[r2SCAN+rVV10] C13H15Cl4N3O2Sn [P-1, No. 2]: mean atomic volume = 11.4 Å3/atom
[DFT (r2SCAN)] K2 O19 Si8 Zn2 [C2, No. 5]: mean atomic volume = 13.4 Å3/atom
[DFT (r2SCAN)] Nd2ZrSe5 (neodymium zirconium selenide) [Pnma, No. 62]: mean atomic volume = 24.6 Å3/atom
[r2SCAN+U] Bi5FeTi3O15 (bismuth iron titanium oxide) [P21, No. 4]: mean atomic volume = 12.8 Å3/atom
[r2SCAN+rVV10] BiRhCl6 (bismuth rhodium chloride) [C2, No. 5]: mean atomic volume = 26.4 Å3/atom
[DFT (r2SCAN)] O6 Si2 Sn1 Zn1 [C2/c, No. 15]: mean atomic volume = 13.3 Å3/atom
[DFT (r2SCAN)] Sc3Pt12Al intermetallic [P4/mmm, No. 123]: mean atomic volume = 15.5 Å3/atom
[DFT (r2SCAN)] F1 Li4 O4 V1 [Cc, No. 9]: mean atomic volume = 11.0 Å3/atom